Computed values

net ALD cycle MoBr4 (g) + 4/3 (CH3)3CNH2 (g) → Mo (s) + 4/3 CH3C(CH2)CH3 (g) + 2/3 N2 (g) + 4 HBr (g) by rev-vdW-DF2 (remark: this method missed its lab check, putting depositions too far uphill) → reaction energy (electronic) 2.87 eV, Gibbs reaction energy at 200 °C, all gases at 1 bar each -0.08 eV, Gibbs reaction energy at 300 °C, all gases at 1 bar each -0.58 eV, Gibbs reaction energy at 400 °C, all gases at 1 bar each -1.08 eV
gas-phase reaction RuCp2 → Ru(cyclo[CCHCHCHCH])Cp + H by a collision-limit estimate on ωB97M-V//PBE0-D3(BJ) with Lindemann falloff (remark: not checked against measurements) → log10 of an upper bound on the rate constant in s⁻¹ at 300 °C, in 100 Pa of N2 -26.4
the gas-phase reaction GaBr3(PH3) → GaBr3 + PH3 by ωB97M-V//PBE0-D3(BJ) (remark: this method missed its lab check) → BDE_298 58.0 kJ/mol, reaction Gibbs free energy at 298 K and 1 bar 17 kJ/mol, reaction Gibbs free energy at 500 K and 1 bar -13 kJ/mol, reaction Gibbs free energy at 700 K and 1 bar -42 kJ/mol
dissociative ionization of gas-phase PtOCl2 by electron impact to give PtOCl⁺ + Cl + 2e⁻ by PBE0-D3(BJ)//ωB97X-D3(BJ) (remark: not checked against measurements; a ground state's spin is unsure) → Eth (thermochemical, 0 K) 12.66 eV
hydrogenated amorphous silicon carbide (SiC:H) with 42% H (modelled as Si40C44H60), one Kr atom, at one cell's bottleneck, centred 1.42 Å from the nearest atom of the undisturbed glass, closest contact Kr to H 2.28 Å by r2SCAN+rVV10 (remark: not checked against measurements; the glass is a bond-switching model) → permeation barrier (highest point on the lowest-barrier path through the glass, relative to the free gas) 3.14 eV, diffusion barrier (highest point on the lowest-barrier path through the glass, relative to the lowest-energy site) 2.49 eV, change in the permeation barrier due to zero-point motion 0.02 eV
isolated neutral As–Bi atom pair, lowest electronic state found, unrestricted calculation by scalar-relativistic r2SCAN → ⟨S²⟩ at 0.35 Å 0.00, ⟨S²⟩ at 0.4 Å 2.00, ⟨S²⟩ at 0.45 Å 6.01, ⟨S²⟩ at 0.5 Å 2.39, ⟨S²⟩ at 0.6 Å 2.01, ⟨S²⟩ at 0.7 Å 0.00
gaseous W(iBu)F5 by PBE0-D3(BJ) → total dipole moment 2.80 D, energy of the highest-lying occupied molecular orbital -8.89 eV, calculated E_LUMO − E_HOMO 5.09 eV, zero-point correction 351.2 kJ/mol, standard molar entropy S°_m(298 K) 474 J/(mol K), harmonic frequency of the strongest IR band 688 cm^-1
O diffusion along the coincidence interface of Rh(111) with Ta-terminated WC-type TaN(0001), 16:13 coincidence cell, rotation angle 13.9°, TaN strained by 1.5% and 1.5% by RPBE (remark: the same calculation in r2SCAN missed its lab check; an idealized interface) → activation energy for migration of interstitial O along [-101] 2.31 eV, activation energy for migration of interstitial O along [1-21] 2.31 eV
ZnO, complex of the H interstitial and a vacant Zn site (H_i–Va_Zn), charge -1, Cs symmetry, local vibrational mode: the 2nd highest of 5 found about its light atoms, a bend or wag of H across its bond to O by r2SCAN (remark: further local modes may be missing) → ω_harm 877 cm^-1, harmonic LVM frequency ω after D-for-H substitution at the defect 654 cm^-1, harmonic frequency ω with an O atom 0.98 Å away from the defect's H labeled as ¹⁸O instead of ¹⁶O 874 cm^-1
clean ruthenium (0001) surface, reaction Hf(OtBu)4 → C16H35HfO4* + H* (by C-H scission; Hf(OtBu)4 = tetrakis(tert-butoxo)hafnium) at a full inhibitor layer of ethanol (bound by EtOH → C2H5O* + ½ H2; 5.7 per nm²), less one molecule per cell,, in-plane cell area 1.57 nm², pressure of the gas 10 Pa by transition-state theory on rev-vdW-DF2//r2SCAN+rVV10 (remark: not checked against measurements; an unconfirmed saddle; assumes that the H is carried off; the inhibitors move aside, over an unknown barrier; with estimated vibrations) → log10 of the site-normalised net rate (s⁻¹) at 150 °C, parallel reactions not considered -10.6, log10 of the site-normalised net rate (s⁻¹) at 250 °C, parallel reactions not considered -9.7, log10 of the site-normalised net rate (s⁻¹) at 350 °C, parallel reactions not considered -9.0
NH2/NH-terminated a-Si3N4 (4.3 NH2 nm⁻², 4.3 NH nm⁻²), etch step (*N)2SiF2 + HF(g) + NH3(g) → (*N)SiF3 + *NH + NH3(g) (HF breaking the Si-N back bond, with NH3 as the proton's relay; once the site has reacted with 1 HF), central Si with r(Si–F) = 1.59, 1.61 Å and r(Si–N) = 1.73, 1.75 Å before reaction, scissile bond 1.75 Å, A_cell = 1.16 nm² by rev-vdW-DF2//r2SCAN+rVV10 (remark: not checked against measurements; its edge-sharing tetrahedra may be unusually reactive; one patch of a glass that a learned potential made; one site of one small amorphous model; the surface is metastable, as it has a lower form) → relative energy of the separated products (separated reactants = 0) -1.26 eV, final-state energy relative to the separated reactants (products still adsorbed) -1.69 eV, energy required to desorb the volatile reaction product 0.42 eV
Σ11 (441)/(-2-25)[1-10] asymmetric tilt grain boundary in CsCl-type RhAl by r2SCAN → shortest aluminum-aluminum distance 2.80 angstrom, d_min(Al-Rh) 2.31 angstrom, shortest rhodium-rhodium distance 2.55 angstrom
gaseous HfCp(OH)3, name: (cyclopentadienyl)trihydroxohafnium by B2GP-PLYP-D3(BJ)//ωB97X-D3(BJ) (remark: not checked against measurements) → IE_v 9.08 eV, adiabatic ionization potential 8.29 eV
Si, substitutional Y dopant (YSi), ground-state configuration in each charge state by HSE06 → formation energy change ΔE_form at the VBM for defect charge -1 and a -1.5% hydrostatic change in cell volume 84 meV, formation energy change ΔE_form at the VBM for defect charge -1 and a +1.5% hydrostatic change in cell volume -90 meV, formation energy shift for q = -1 at EF = EV under -2% in-plane biaxial strain on (001), energetically preferred orientation -16 meV, formation energy shift for q = -1 at EF = EV under +2% in-plane biaxial strain on (001), energetically preferred orientation -376 meV, strain-induced shift in formation energy for the lowest-energy defect orientation, uniaxial stress along [110], -1% strain, q = -1, EF = E_VBM -60 meV, strain-induced shift in formation energy for the lowest-energy defect orientation, uniaxial stress along [110], +1% strain, q = -1, EF = E_VBM -93 meV
F⁻ attack on a Si(OH)3-GeH3 cluster representing SiGe with Si–Ge bond rupture in aqueous medium, explicit solvation by 3 further H2O, 1 mol dm⁻³ etchant, by an associative mechanism by ωB97M-V/C-PCM//B3LYP-D4 (remark: this method missed its lab check) → free energy of the product complex with respect to the isolated reactants at 25 °C -65.7 kJ/mol
clean tungsten (110) surface, reaction Mo(cht)(CO)3 → C10H7MoO3* + H* (by C-H scission; Mo(cht)(CO)3 = tricarbonyl(cycloheptatriene)molybdenum) at a full inhibitor layer of (dimethylamino)trimethylsilane (bound by SiMe3(NMe2) → SiC5H14N* + ½ H2; 2.0 per nm²), less one molecule per cell,, in-plane cell area 1.48 nm², pressure of the gas 10 Pa by transition-state theory on optB88-vdW//r2SCAN+rVV10 (remark: not checked against measurements; an unconfirmed saddle; other bonds change too; with estimated vibrations) → Ea(from adsorbed state, 250 °C) in the Arrhenius rate law 0.87 eV, log10 k_fwd (k_fwd in s⁻¹, adsorbed reactant) at 250 °C 4.7, lg(k_rev/s⁻¹), T = 250 °C 4.8, log10 of the reaction probability at 250 °C 0.0
beta-Ga2O3 (C2/m), Zn on Ga's site, tetrahedral Ga site, charge -1, no free-carrier scattering, 1e20 defects/cm³, 300 K, relaxation-time approximation by r2SCAN + T-matrix and Boltzmann transport (remark: this method missed its lab check on dopants that give free carriers; the defect's scattering is probably a little low) → frequency at which the cumulative κL reaches 50% of its total 2.2 THz, Λph at 50% cumulative κph 83 nm
an isolated pair of neutral K and Sb atoms, lowest electronic state found, head-on collision, by centre-of-mass energy by scalar-relativistic ωB97M-V (remark: not checked against measurements) → distance of closest approach at 1 eV 2.346 angstrom, distance of closest approach at 3 eV 2.105 angstrom, distance of closest approach at 10 eV 1.760 angstrom, distance of closest approach at 30 eV 1.461 angstrom, distance of closest approach at 100 eV 1.140 angstrom, distance of closest approach at 300 eV 0.852 angstrom
SiO2(0001) (α-quartz, 9.7 geminal SiOH/nm²), ordered monolayer of the silanetriol C12H28O3Si (O-H* + R-Si(OH)3 → O-Si(OH)2R* + H2O, R = dodecyl) by rev-vdW-DF2 (remark: not checked against measurements; the silanes aren't cross-linked; a small difference, which magnifies errors; at one density or more, includes a rearrangement of the surface) → reaction energy per additional molecule as coverage goes from 3.25 to 4.87 nm⁻² (negative if favourable) -1.8 eV
AlMeCl2 adsorbed on bare monoclinic ZrO2(-111), coverage 0.75 per nm², intact by r2SCAN+rVV10 → net QTAIM charge of the adsorbate 0.09 e, ΔE_vac on adsorption 0.40 eV
gaseous ScCp2(iPr) by PBE0-D3(BJ) → d_min(Sc-C), central atom to ligand 2.221 angstrom, upper end of the range of central Sc to ligand C distances 2.491 angstrom, q(Sc) of the central atom, IAO 1.24 e, Bader charge of the central Sc atom 1.78 e
the gas-phase ion-pair formation e⁻ + Ru(CO)3(NH3) → Ru(CO)3⁻ + NH3⁺ + e⁻ by B2GP-PLYP-D3(BJ)//ωB97X-D3(BJ) (remark: not checked against measurements) → Eth (thermochemical, 0 K) 9.63 eV
clean Si(001)-2×1, reaction H2O(g) → OH* + H* (dissociative adsorption) at the two atoms of one dimer (bare Ge and bare Ge), 2.36 nm² cell by r2SCAN+rVV10 (remark: the adsorbed state is at another site) → ZPE correction to the activation barrier, relative to the adsorbed state -0.16 eV, ZPE contribution to the adsorption energy of the precursor state before reaction 0.10 eV
gaseous Hf(CH2tBu)Cl3, name: trichloro(neopentyl)hafnium by binary-encounter-Bethe (BEB) theory on Hartree-Fock orbitals with an ωB97M-V threshold (remark: not checked against measurements; Hartree-Fock's electronic state may differ from DFT's) → total electron ionization (EI) cross-section maximum 25.2 Å², electron energy at the ionization cross section maximum 74 eV
clean copper (111) surface, reaction RuCp2 → C10H9Ru* + H* (by C-H scission; RuCp2 = bis(cyclopentadienyl)ruthenium) at a full inhibitor layer of 3-hexyne (bound by hexyne → C6H9* + ½ H2; 2.7 per nm²), 1.48 nm² of surface per supercell by optB88-vdW//r2SCAN+rVV10 (remark: not checked against measurements; an unconfirmed saddle; the inhibitors move aside, over an unknown barrier) → TS energy relative to separated reactants 1.44 eV, transition-state energy relative to the adsorbed state 2.14 eV, transition-state energy difference between the inhibited and uninhibited surfaces (inhibited − uninhibited, each at its best site) 1.04 eV
hydrogenated amorphous silicon carbonitride (SiCN:H) with 21% H (modelled as Si46N32C26H28), reaction Si-N + HF → Si-F + H-N of one molecule with one Si-N bond, at one 1.79 Å bond picked as typical, with the attacked Si bonded to 3 N and 1 C, and the leaving N to 3 Si at angles of 116° and 120° to the bond by PBE0-D3(BJ) on r2SCAN+rVV10 geometries (remark: the glass is a bond-switching model; this glass's gap and easiest reactions may be those of defects; the attacked bond doesn't fully break; a higher saddle may lie on the way) → calculated supercell bandgap at the Γ point in the transition state 4.66 eV
solid Mo(C4H6F3O)4O (C4H6F3O has SMILES CC(C)([O-])C(F)(F)F), molecular crystal, space group P-1, hypothetical packing copied from the W analogue by rev-vdW-DF2 (remark: this method missed its lab check on differences between like compounds) → zero-point energy contribution to the sublimation enthalpy -2.6 kJ/mol
reaction TiCpCl3* → TiCl3* + (Cp)* on Si-terminated C54-TiSi2(111) by harmonic transition-state theory on RPBE//rev-vdW-DF2 (remark: DFT didn't follow the whole path; the reactant is unbound in this method, so this means little) → log10 k_fwd (s⁻¹) at 200 °C -6.0, log10 k_fwd (s⁻¹) at 300 °C -2.9, log10 k_fwd (s⁻¹) at 400 °C -0.7
interstitial oxygen in amorphous indium gallium oxide (In:Ga = 3:1), at a site where it rests at charge 0 as a peroxide ion, with O bonded to Ga at 2.03 Å, Ga at 2.03 Å, In at 2.22 Å, and O bonded to In at 2.25 Å, In at 2.29 Å, Fermi level at the conduction band minimum, against ½O2 by DD-PBE0 (remark: a learned potential made the glass; not checked against measurements, and a related check on crystals missed; one site in one model) → ΔEf (charge 0) 0.94 eV, ΔEf (charge -2) -1.31 eV
tetragonal GeO2, complex of a vacant O site and a N atom occupying an O lattice site (VO–NO), charge +2, spin 1/2, about C2v symmetry, nucleus: O with 3 Ge at 1.88 to 1.92 Å, 2.58 Å from the atom with the most spin, mean of 4 alike by HSE06 → spin-up minus spin-down p occupation in the atom's PAW sphere 0.020 electrons
gaseous RhOI, name: iodooxorhodium by ωB97X-D3(BJ) → Rh partial atomic charge (Hirshfeld) 0.44 e, O partial atomic charge (Hirshfeld) -0.25 e, I partial atomic charge (Hirshfeld) -0.20 e, Hirshfeld atomic spin population of rhodium 1.25, Hirshfeld atomic spin population of oxygen 0.72, Hirshfeld atomic spin population of iodine 0.03
CuAl2 (I4/mcm), free-standing 0.75 nm thick (101) film, 12 atomic layers, both faces Al-terminated and cut 0.34 Å above the next Cu layer by r2SCAN → electronic density of states at the Fermi energy, N(EF) 0.297 states/(eV atom)